HSE06 ΔSCF on r2SCAN geometries gives the V(C)–V(C) complex in 4H-SiC (4H polytype, charge 0, on the C site with 4 Si at 1.89 Å, atom: Si with 3 C at 1.85 to 1.87 Å, 2.0 Å from the defect) (remark: such values missed their lab check; the frozen core may make Si's shifts 10 to 20% too large) a Si 2p XPS chemical shift vs. the equivalent site in the defect-free crystal of 0.22 eV and a Si 2p core-level shift with respect to the site-averaged pristine bulk value of 0.20 eV.
GGA-PBEsol gives the band of the Si-N stretch of N bonded to two C and Si (one mode per cell) at the reacting site after the step O-H* + SiMe2(NMe2)2 → O-SiMe2(NMe2)* + HNMe2 on hydroxylated α-Al2O3(0001), with 15.3 bridging OH per nm² (1.4 nm² cell) (remark: such values missed their lab check in r2SCAN+rVV10; the product may have lower forms) a vibrational frequency in the harmonic approximation of 601 cm⁻¹.
r2SCAN+rVV10 predicts that antipolar o-Hf0.5Zr0.5O2 (Pbca) with 6.25% Sc cation substitution compensated by 1.56% vacancies on the O sublattice (clamped to the polar phase's (001) plane at -3% biaxial strain, in its own lowest orientation, one quasi-random Hf15Zr15Sc2O63 cell) has a cell volume per cation of 32.82 Å³ and a mean of the two in-plane normal stresses (positive in tension) of -4.3 GPa.
ωB97X-D3(BJ) predicts that gaseous ZnCl2(NHMe2)⁺ (doublet, in loosely held pieces, cation of: dichloro(dimethylamine)zinc) has a minimum interatomic separation between Zn and Cl of 2.064 Å and a Zn-N internuclear distance of 4.931 Å.
optB88-vdW//rev-vdW-DF2 predicts that the Zn(C2H5)2F adsorbate on Ru(0001) (remark: the same calculation in rev-vdW-DF2 missed its lab check; some starts fell apart, so it may be short-lived) has a ΔE_form (ref. Zn(s), CH4(g), HF(g), H2(g)) of 1.53 eV.
HSE06-D3//r2SCAN+rVV10 gives C2H6 adsorbate on a hydroxylated monoclinic ZrO2(-111) surface with a bridging OH coverage of 4.5 per nm² (coverage 0.75 per nm², intact) (remark: not checked against measurements) an adsorption energy E_ads (negative = exothermic) of -0.43 eV.
HSE06 ΔSCF on r2SCAN geometries gives a Zn atom (neighbours O at 1.96, 2.01 and 2.04 Å; H at 1.69 Å; nearest metal In at 3.10 Å; 1.69 Å from the defect) at an O vacancy holding two H (charge 0; as two H on metals; the missing O was bonded to 2 In and 2 Zn; nearest metals Zn at 1.9 Å, In at 2.2 Å, Zn at 2.5 Å, In at 2.5 Å and Zn at 3.0 Å) in In-Ga-Zn oxide (amorphous, 3:1:1 metal atomic ratio) (remark: not checked against measurements; a learned potential made the glass) an E_B(Zn 2p) − ⟨E_B(Zn 2p, defect-free film)⟩ of -0.02 eV.
r²SCAN gives an O atom (bonded to 3 Ga; to 2 Ga without the defect; 2.63 Å from the defect) at interstitial H (charge -1; as H on metal; nearest metals Ga at 1.6 Å, Ga at 2.4 Å, Ga at 2.6 Å, Ga at 2.9 Å and Ga at 2.9 Å) in Ga2O3 with an amorphous structure (remark: not checked against measurements; a learned potential made the glass; the structure isn't a minimum in HSE06; usually not the lowest form at this charge; without the cell's charged background, about 0.2 eV higher per unit of positive charge; with the core hole its sign may differ) an initial-state O 1s binding energy relative to the average for oxygen in the defect-free film of -0.42 eV and an initial-state ΔBE(O 1s) vs. the same atom without the defect of 0.22 eV.
rev-vdW-DF2 gives the reaction CH3NHC* → CH2NHC* + H* on Ir(111) (remark: this method missed its lab check) an activation barrier relative to the adsorbed reactant of 0.96 eV.
LAK on r2SCAN geometries predicts that a Zn atom (bonded to 3 O; to 4 O without the defect; 1.70 Å from the defect) at an O vacancy (charge 0; the missing O was bonded to 1 In and 3 Zn; nearest metals In at 1.5 Å, Zn at 1.7 Å, Zn at 2.4 Å, Zn at 2.4 Å and In at 3.4 Å) in amorphous In-Zn-O with In:Zn = 1:1 (remark: such values missed their lab check; a learned potential made the glass) has a ⁶⁷Zn quadrupolar coupling constant C_Q of 12.7 MHz.
PBE0-D3(BJ)/SMD//B3LYP-D4 with no outer waters and a literature proton hydration energy predicts that the aqueous equilibrium [BaCl(H2O)7]⁺ + H2O ⇌ [BaCl(OH)(H2O)7] + H⁺ (remark: the same calculation in ωB97M-V/SMD missed its lab check; the method's mean absolute error on like measurements is 4.1 log units) has a dissociation constant (pKa, 25 °C) of 17.8.
transition-state theory on ωB97M-V//r2SCAN+rVV10 predicts that the reaction N-H* + HfCl4 → N-HfCl3* + HCl at a full inhibitor layer of butanoic acid (bound by nPrCOOH + NH2* → C4H7O2* + NH3; 4.3 per nm²), less one molecule per cell, on amorphous Si3N4 surface with 4.3 NH2 nm⁻² and 4.3 NH nm⁻² (1.16 nm² cell, gas at 10 Pa) (remark: not checked against measurements; its edge-sharing tetrahedra may be unusually reactive; one patch of a glass that a learned potential made; the slab has a lower form; with estimated vibrations) has a log10 of the net rate per site in s⁻¹ at 150 °C, ignoring competing reactions of -8.2, a log10 of the net rate per site in s⁻¹ at 250 °C, ignoring competing reactions of -4.1 and a log10 of the net rate per site in s⁻¹ at 350 °C, ignoring competing reactions of -1.7.
scalar-relativistic r2SCAN gives an isolated Zr⁰–Au⁰ atom pair (lowest electronic state found, spin-unrestricted) a number of spin-up minus spin-down electrons with the atoms 0.8 Å apart of 1, a number of spin-up minus spin-down electrons with the atoms 0.9 Å apart of 3, a number of spin-up minus spin-down electrons with the atoms 1 Å apart of 3, a number of spin-up minus spin-down electrons with the atoms 1.1 Å apart of 3, a number of spin-up minus spin-down electrons with the atoms 1.2 Å apart of 3 and a number of spin-up minus spin-down electrons with the atoms 1.3 Å apart of 3.
r2SCAN-D4//ωB97X-D3(BJ) predicts that gaseous TiMe3⁻ (triplet, anion of: trimethyltitanium) (remark: the singlet is spin-contaminated, so the true gap may differ much; a ground state's spin is unsure) has an E(singlet) − E(triplet) of 0.06 eV.
ωB97M-V//r2SCAN+rVV10 gives O3 on Ge(100)-(2×1) bearing an OH–H pair on every dimer in the same-side (non-alternating) arrangement along the row (coverage 0.78 per nm², intact) (remark: not checked against measurements; at best metastable, as a reacted form is lower in r2SCAN+rVV10; a bond of the surface opens) an adsorption energy E_ads (negative = exothermic) of -1.39 eV.
PBEsol on r2SCAN geometries predicts that dissolved Ge in CuAl2 in I4/mcm (rich limits set by the pure elements or spontaneous vacancies, ignoring other compounds) (remark: the same calculation in r2SCAN missed its lab check) has a Cu-rich equilibrium activation enthalpy of diffusion via V_Al, with its most stable site as the zero of energy of 1.88 eV and an activation energy for Al-vacancy-mediated diffusion at equilibrium under Al-rich conditions, referenced to the most stable site of 2.14 eV.
HSE06 ΔSCF on r2SCAN+rVV10 geometries predicts that a surface In atom (bonded to 5 O, and to O of the adsorbate; 0.9 Å below the adsorbate-free surface's top heavy atom; one of 2 alike) beside reacted acetylacetone (enol) (split into C5H7O2 (on In) and H (on O)) on bare (111) slab of bixbyite-phase In2O3 (coverage 0.56 per nm²) (remark: other products may be lower) has an In 3d5/2 relative binding energy (substrate line set to zero) of 0.14 eV.
LAK on r2SCAN geometries predicts that a Zn atom (bonded to 4 O; 3.37 Å from the defect) at an O vacancy (charge +2; the missing O was bonded to 3 Ga; nearest metals Ga at 2.2 Å, Ga at 2.2 Å, Ga at 2.8 Å, Ga at 3.3 Å and Zn at 3.4 Å) in amorphous Ga-Zn-O with Ga:Zn = 2:1 (remark: such values missed their lab check; a learned potential made the glass; includes a lasting rearrangement of the glass) has a ⁶⁷Zn quadrupolar coupling constant C_Q of -14.5 MHz.
r²SCAN gives the V(Hf)–Ti(Hf) complex in ferroelectric orthorhombic HfO2 (in the lowest form on its migration path) (remark: a rival form or path lies close; an unsure charge correction; not checked against measurements) a relaxation volume (charge state -4, electron reservoir at the VBM) of 7.7 Å³ and a V_rel (q = -4, E_F = CBM) of 0.6 Å³.
r2SCAN-D4//ωB97X-D3(BJ) predicts that gaseous P(SH)2 (name: bis(sulfanyl)phosphorus) (remark: not checked against measurements) has an IP_vert of 7.53 eV, an adiabatic ionisation energy of 7.40 eV, a VEA of 0.68 eV, an EA_ad of 1.59 eV and a vertical detachment energy (VDE) of the anion of 1.95 eV.
scalar-relativistic PBE0 predicts that an isolated Te⁰–W⁰ atom pair (lowest electronic state found, relative to the separate atoms) (remark: not checked against measurements; lacks spin-orbit coupling, which matters here) has a two-body interaction energy at 1.1 Å separation of 194.8 eV, a two-body interaction energy at 1.2 Å separation of 128.0 eV, a two-body interaction energy at 1.3 Å separation of 85.01 eV, a two-body interaction energy at 1.4 Å separation of 56.90 eV, a two-body interaction energy at 1.5 Å separation of 37.37 eV and a two-body interaction energy at 1.6 Å separation of 23.28 eV.
RPBE ΔSCF on r2SCAN+rVV10 geometries predicts that an N atom (in C6H18HfN3; bonded to 2 C and Hf, and to Ti of the surface; one of 2 alike) of the adsorbed product of the step Hf(NMe2)4 → Hf(NMe2)3* + NMe2* on clean (100)-oriented TiN surface (coverage 0.86 per nm²) (remark: its lab check passed, but had no case like this; the program warned about the relaxation's electronic state; the product may have lower forms; the hole is probably overscreened in this small cell) has a N 1s core-electron binding energy (CEBE) from E_F on a scale anchored to one measured line of 399.28 eV and a N 1s relative binding energy (substrate line set to zero) of 2.06 eV.
harmonic transition-state theory on RPBE//rev-vdW-DF2 predicts that SiBrCl(ads) → SiCl(ads) + Br(ads) on TiSi(210) (Si termination, b < c < a setting) has a log10(k_1/s⁻¹), forward step, T = 200 °C of 11.2, a log10(k_1/s⁻¹), forward step, T = 300 °C of 11.5, a log10(k_1/s⁻¹), forward step, T = 400 °C of 11.7 and a log10 of the reverse reaction rate per site in s⁻¹ at unit coverages and 300 °C of 11.1.
ωB97M-V//ωB97X-D3(BJ) gives the gas-phase dissociation Si(NHtBu)⁺ → Si⁺ + NHtBu (remark: not checked against measurements) a ΔE of dissociation at 0 K of 6.05 eV.